Calculated properties

| Crystal | Symmetry | System | Functional | Remark | Result |
|---|---|---|---|---|---|
| FeNi4Zn3 | P4/mmm, tetragonal | Pt_{Ni} (next to 4 Ni and 8 Zn), 25% Pt | PBEsol+DMFT | - | largest paramagnetic-state d-shell local moment at long times 2.430 μ_B; max. instantaneous d moment 2.676 μ_B |
| CoNi2W | I4/mmm, tetragonal | - | PBEsol+DMFT | - | largest paramagnetic-state d-shell local moment at long times 0.149 μ_B; max. instantaneous d moment 1.442 μ_B; mass enhancement m*/m 1.270 |
| Mo3Se3Te5V | P3m1, trigonal | neutral vanadium-on-Mo antisite defect (site 2 of 3), 36-atom cell | PBEsol+DMFT | - | largest paramagnetic-state d-shell local moment at long times 0.796 μ_B; max. instantaneous d moment 1.985 μ_B |
| BaNi2O7Sn2 | I4/mmm, tetragonal | neutral V_{Sn}, 24-atom cell | PBEsol+DMFT | not the ground state | largest paramagnetic-state d-shell local moment at long times 0.840 μ_B; max. instantaneous d moment 1.398 μ_B |
| Ru5W | - | thin (10-10)-oriented layer, about 8 Å thick ({11-20} on the underlying hexagonal axes) | PBEsol+DMFT | - | largest paramagnetic-state d-shell local moment at long times 0.335 μ_B; max. instantaneous d moment 1.625 μ_B; mass enhancement m*/m 1.276 |
| O2Zr | Pca2_1, orthorhombic | Fe_{Zr}, 1 in 8 | PBEsol+DMFT | - | largest paramagnetic-state d-shell local moment at long times 3.895 μ_B; max. instantaneous d moment 4.007 μ_B |
| NbO | Pm-3m, cubic | Ba_{Nb}, 1 in 12 | PBEsol+DMFT | - | largest paramagnetic-state d-shell local moment at long times 0.128 μ_B; max. instantaneous d moment 1.595 μ_B |
| fct CoPt | - | - | PBEsol+DMFT | - | largest paramagnetic-state d-shell local moment at long times 1.404 μ_B; max. instantaneous d moment 1.847 μ_B |
| gamma-Ni2O4Si | - | Na_{Ni}, 1 in 16 | PBEsol+DMFT | - | largest paramagnetic-state d-shell local moment at long times 1.865 μ_B; max. instantaneous d moment 1.904 μ_B |
| As4Co3La2Rh | C222, orthorhombic | - | PBEsol+DMFT | - | largest paramagnetic-state d-shell local moment at long times 0.587 μ_B; max. instantaneous d moment 1.509 μ_B |
| Cl6IrKNi | P312, trigonal | - | PBEsol+DMFT | - | largest paramagnetic-state d-shell local moment at long times 1.872 μ_B; max. instantaneous d moment 1.908 μ_B |
| beta1-Ni3Si | - | Au_{Si}, 1 in 8 | PBEsol+DMFT | - | largest paramagnetic-state d-shell local moment at long times 0.110 μ_B; max. instantaneous d moment 1.006 μ_B |
| CaNiSb2 | P4/nmm | neutral Ca vacancy, 32-atom cell | PBEsol+DMFT | - | largest paramagnetic-state d-shell local moment at long times 0.070 μ_B; max. instantaneous d moment 0.963 μ_B |
| rhombohedral BiFeO3 | - | Na_{Fe}, 1 in 8 | PBEsol+DMFT | - | largest paramagnetic-state d-shell local moment at long times 4.684 μ_B; max. instantaneous d moment 4.713 μ_B |
| CSiV3 | Cmcm, orthorhombic | N_{C}, 1 in 6 | PBEsol+DMFT | - | largest paramagnetic-state d-shell local moment at long times 0.163 μ_B; max. instantaneous d moment 1.830 μ_B |
| Nb5Ta3(110) slab | P4/mmm, tetragonal | 4.6 Å film | PBEsol+DMFT | - | largest paramagnetic-state d-shell local moment at long times 0.138 μ_B; max. instantaneous d moment 1.753 μ_B; mass enhancement m*/m 1.086 |
| alpha-Cu4Ti | - | - | PBEsol+DMFT | - | largest paramagnetic-state d-shell local moment at long times 0.218 μ_B; max. instantaneous d moment 1.685 μ_B; mass enhancement m*/m 1.183 |
| As2NiTb2 | P6_3/mmc, hexagonal | P_{As} (3-fold site), 1 in 12 | PBEsol+DMFT | - | largest paramagnetic-state d-shell local moment at long times 0.032 μ_B; max. instantaneous d moment 0.969 μ_B |
| HfS6SnTi | P3m1, trigonal | neutral Sn_{Ti}, 36-atom cell | PBEsol+DMFT | - | largest paramagnetic-state d-shell local moment at long times 0.065 μ_B; max. instantaneous d moment 1.413 μ_B |
| CrMo2N4W | P3m1, trigonal | - | PBEsol+DMFT | - | largest paramagnetic-state d-shell local moment at long times 0.811 μ_B; max. instantaneous d moment 2.077 μ_B |
| Fe3S4 | P6_3/m, hexagonal | - | PBEsol+DMFT | - | largest paramagnetic-state d-shell local moment at long times 2.116 μ_B; max. instantaneous d moment 2.567 μ_B |
| AlV3 | Pm-3n, cubic | Li_{Al}, 1 in 8 | PBEsol+DMFT | - | largest paramagnetic-state d-shell local moment at long times 0.527 μ_B; max. instantaneous d moment 1.978 μ_B |
| PdNi3 | R-3m | (11-20) surface, 3.9 Å film | PBEsol+DMFT | - | largest paramagnetic-state d-shell local moment at long times 0.750 μ_B; max. instantaneous d moment 1.043 μ_B; mass enhancement m*/m 4.328 |
| GeNi2 | P6_3/mmc, hexagonal | - | PBEsol+DMFT | - | largest paramagnetic-state d-shell local moment at long times 0.085 μ_B; max. instantaneous d moment 0.994 μ_B |